Simulation summary

Cu-for-Al substitution at the coincidence-site-lattice interface of IrAl(110) with O-terminated α-quartz SiO₂(0001), substituting for Al 0.9 Å from the interface plane, one solute atom per 1.27 nm², matched at 10:6 surface cells, rotated by 0°, SiO2 strained by 1.4% and -0.6% by r²SCAN (remark: not checked against measurements; an idealized interface, with no sites tried inside the SiO2; the partner has distorted; the host has moments that may be an artifact) → energy of the segregated solute minus that of the solute on a substitutional site in bulk IrAl 1.64 eV
O_i near the a-Al₂O₃/a-In₃GaZn₂O₈ interface, 2.6 Å into the amorphous In3GaZn2O8 from interface 2, bonded to 1 O + 1 Zn at charge +1, bonded to 1 Ga + 1 In + 1 Zn at charge -2, Fermi level at the VBM of amorphous In3GaZn2O8, against O2 molecules by HSE06 (remark: one site in one model; not checked against measurements) → formation energy for a defect charge of 0 0.86 eV
amorphous In-Zn oxide (In:Zn = 2:1), O atom (of a hydroxyl; neighbours Zn at 1.90 Å (which has 4 O), Zn at 2.18 Å (5 O), Zn at 2.30 Å (5 O); H at 0.972 Å; 0.97 Å from the defect) at interstitial H (charge -1; as a hydroxyl; nearest metals Zn at 2.4 Å, Zn at 2.7 Å, Zn at 2.7 Å, In at 2.8 Å and In at 2.9 Å) by r²SCAN (remark: not checked against measurements; a learned potential made the glass; it may ionize in a larger cell; metals trap two of the electrons, and in HSE06 such forms are almost never as stable as charge +1; includes a lasting rearrangement of the glass; without the cell's charged background, about 0.2 eV higher per unit of positive charge; with the core hole its sign may differ) → initial-state chemical shift of the O 1s binding energy from its mean in the defect-free film 0.30 eV, initial-state oxygen 1s core-electron binding energy minus that of the same atom without the defect 0.43 eV
amorphous In2O3, O atom (bonded to 4 In; 3.20 Å from the defect) at interstitial H (charge -1; as a hydroxyl; nearest metals In at 2.6 Å, In at 2.7 Å, In at 2.8 Å, In at 2.8 Å and In at 2.9 Å) by HSE06 on r²SCAN geometries (remark: such values missed their lab check; a learned potential made the glass; metals trap two of the electrons, and in HSE06 such forms are almost never as stable as charge +1; includes a lasting rearrangement of the glass) → ¹⁷O NMR quadrupolar coupling parameter C_Q 1.03 MHz
GaSb (space group F-43m), interstitial Zn at the Sb core of the 30° Shockley partial, Burgers vector 1/6⟨112⟩, line along ⟨110⟩, glide plane (111), core structure: glide set, with its core atoms paired along the line, one defect per 17.3 Å of line by HSE06 on r²SCAN geometries (remark: not checked against measurements; an electronic state is unsure) → equilibrium charge state q at the dislocation core for E_F = E_VBM + E_g/2 0.00 e, most stable charge state in the bulk with the Fermi level at mid-gap 0.00 e, +2/0 charge-state transition energy in the bulk crystal, away from the dislocation, referenced to the bulk valence band edge 0.02 eV
solid Gd(thd)3(bipy), molecular crystal, space group P-1, 2 formula units per primitive cell, hypothetical packing copied from the Dy analogue by r²SCAN-D4//rev-vdW-DF2 (remark: the same calculation in rev-vdW-DF2 missed its lab check on differences between like compounds) → ΔE_sub (static, no vibrations) 183.9 kJ/mol, enthalpy of sublimation at 298 K 179.6 kJ/mol, D4 dispersion contribution to the static sublimation energy 138.5 kJ/mol
dinickel silicide (space group Pnma), Ti-for-Si substitution (Ti_Si) by r²SCAN → partial charge on titanium from Bader analysis 1.42 e, magnetic moment on the Ti atom 0 μ_B, relaxation volume 4.2 Å³, d_min(Ti-Ni) 2.38 Å, d_min(Ti-Si) 2.96 Å
tungsten disilicide (space group I4/mmm), F hopping between interstitial positions by RPBE on rescaled r²SCAN geometries (remark: not checked against measurements) → activation energy for migration in the (001) plane neglecting zero-point energy 0.24 eV, migration energy E_m within the (001) plane including r2SCAN ZPE 0.22 eV
hafnium mononitride (space group Fm3̄m), freestanding 1.8 nm (100) film, 8 atomic layers, 300 K, current along [011] by r²SCAN (remark: not checked against measurements) → ballistic-limit G/W 22.2 G₀/nm, conductance per unit cross-section in the ballistic limit 0.953 ×10¹⁵ S/m², ballistic conductance per unit area relative to bulk 0.825, σ/σ_bulk (same constant τ) 0.736
reaction Ru(C2H5)Cp(CO)2(g) + 71/8 O2(g) → Ru(s) + 9 CO2(g) + 13/4 H2(g) + 7/4 H2O(g) by RPBE//rev-vdW-DF2 (remark: this method missed its lab check, putting depositions too far uphill) → ΔE_rxn (electronic) -35.84 eV, reaction free energy at 200 °C with each gas at 1 bar -38.25 eV, reaction free energy at 300 °C with each gas at 1 bar -38.69 eV, reaction free energy at 400 °C with each gas at 1 bar -39.13 eV
tBuNH2 adsorbed on Si(111), with one H on each top Si atom, coverage 0.87 per nm², intact by r²SCAN+rVV10 (remark: not checked against measurements) → adsorption energy (negative if bound) -0.25 eV
polar orthorhombic HfO₂ (space group Pca2_1) with 6.25% of the cations replaced by Ca and 12.5% by Ta, stress-free, one quasi-random Hf26Ta4Ca2O64 cell by LDA (remark: not checked against measurements) → lattice parameter a 5.186 Å, b 4.975 Å, lattice constant c 5.005 Å
regular near-interface Si-O bond for (100)-oriented orthorhombic Hf₀.₅Zr₀.₅O₂ on amorphous SiO₂, 0.1 Å into the amorphous SiO2 from interface 2, total charge 0, reaction: among the atoms of Si-O + H2, a step that breaks Si-O and H-H and forms Zr-O, Si-H and O-H by HISS (remark: one path at one site in one model; a more direct path may be much lower; not checked against measurements) → transition-state energy relative to the isolated neutral site and gas-phase H₂ 2.71 eV
bare amorphous Al2O3, surface Al atom (bonded to 3 O, and to N of the adsorbate; 0.2 Å below the adsorbate-free surface's top heavy atom) beside intact adsorbed aniline, coverage 0.90 per nm² by r²SCAN on r²SCAN+rVV10 geometries (remark: one small patch, and a learned potential made the glass) → Bader charge on Al in the ground state 2.46 e, final-state partial charge on Al from Bader analysis, including the charge of the core hole 2.90 e
Si₂Cl₆* → SiCl₂SiCl₃* + Cl* on Co/Si-terminated CoSi(100) with 2.6 preadsorbed CH₂CHCH₂ per nm², 1.17 nm² cell by optB88-vdW//rev-vdW-DF2 (remark: the same calculation in rev-vdW-DF2 missed its lab check on clean surfaces' barriers) → E_TS − E(gas-phase reactant) -1.42 eV, change in transition-state energy from the clean surface, with both energies relative to the gas 0.24 eV
silicon substituting for gallium near the interface of amorphous SiO₂ on amorphous InGaZnO₄, 3.7 Å into the amorphous InGaZnO4 from interface 2, at a site bonded to 5 O by TASK (remark: one site in one model; shallow levels aren't counted) → thermodynamically stable charge state for all Fermi levels in the gap of amorphous InGaZnO₄ 1 e
Be atom occupying an Ru site in amorphous Ru₃₇Ta₃₇N₂₆, mean over sites by RPBE on r²SCAN geometries (remark: not checked against measurements; a learned potential made the glass; only 1 site gave a value; sites were chosen for an easy hop of the host's atom) → binding energy with an adjacent ruthenium vacancy, positive when binding is favorable 0.47 eV, vacancy-hop activation energy relative to Ru self-diffusion (migration barrier difference minus binding energy) -1.17 eV
gas-phase abstraction Ti(N(CH3)2)2Cl2 + Cl → Ti(CH3NCH2)(N(CH3)2)Cl2 + HCl by PBE0-D3(BJ)//ωB97X-D3(BJ) (remark: the same calculation in ωB97M-V missed its lab check on transition metals' reaction enthalpies) → enthalpy change from reactants to products at 298 K -98.6 kJ/mol
amorphous In-Ga-Zn oxide (In:Ga:Zn = 2:1:2), O atom (bonded to 3 In and 1 Zn; 3.46 Å from the defect) at interstitial H (charge -1; as a hydroxyl; nearest metals Zn at 2.4 Å, Zn at 2.5 Å, In at 2.7 Å, In at 2.9 Å and In at 3.0 Å) by HSE06 on r²SCAN geometries (remark: such values missed their lab check; a learned potential made the glass; it may ionize in a larger cell; metals trap two of the electrons, and in HSE06 such forms are almost never as stable as charge +1; includes a lasting rearrangement of the glass; the sign means little, as η is near 1) → ¹⁷O NMR quadrupolar coupling parameter C_Q -2.96 MHz
clean RuO₂(110) surface, ordered monolayer of the phosphonic acid C6H7O3P (R-PO(OH)2 → RPO3H* + H*, R = phenyl, H* on a surface anion), 3.4 molecules per nm², 2 per cell by rev-vdW-DF2 (remark: this kind of calculation missed its lab check; r2SCAN+rVV10's magnetism here may be an artefact; such tilts were far too large; without spin, though the layer may be magnetic) → average tilt of the tails away from the perpendicular to the surface 38 degrees
H-decorated P_C near the interface of SiO₂ on 4H-SiC(112̄0), 2.1 Å into the 4H-SiC from interface 1 by r²SCAN (remark: one site in one model; a metastable level in HSE06; includes a wider rearrangement of the stack; its depth differs with its charge; the same calculation in HSE06 missed its lab check) → E_t − E_v (+2/+1), 4H-SiC 0.77 eV
zinc-blende boron nitride, C–O complex (C_B–O_N), charge +1, spin 1/2, about C3v symmetry, nucleus: B with 4 N at 1.55 to 1.60 Å, 2.57 Å from the atom with the most spin, mean of 6 alike by DD-PBE0 on HSE06 geometries → ¹¹B Fermi contact term A_iso 5.73 MHz, A_dip(¹¹B) (A∥ = A_iso + 2A_dip) 1.39 MHz, ¹¹B nuclear quadrupole coupling eQV_zz/h 0.59 MHz, net unpaired spin inside the atomic Voronoi polyhedron 0.008 electrons
hydroxylated α-cristobalite SiO₂(101) (single silanols, 4.9 OH/nm²), band of the O-H stretch of hydrogen-bonded OH bonded to Si (one mode per cell) at the reacting site after the step O-H* + HfCl4 → O-HfCl3* + HCl, 1.6 nm² cell by PBEsol (remark: not checked against measurements; the product may have lower forms) → integrated IR absorption intensity per cell, polarised along the surface normal 130 km/mol
amorphous In-Ga-Zn-O (In:Ga:Zn = 1:3:6), O atom (bonded to 2 Ga and 1 Zn; 3.44 Å from the defect) at interstitial H (charge -1; as H on metal; nearest metals Zn at 1.7 Å, Zn at 1.7 Å, Ga at 2.9 Å, Zn at 3.1 Å and Ga at 3.4 Å) by r²SCAN (remark: such values missed their lab check; a learned potential made the glass; usually not the lowest form at this charge) → ¹⁷O NMR quadrupolar coupling parameter C_Q 5.42 MHz, η (EFG) 0.65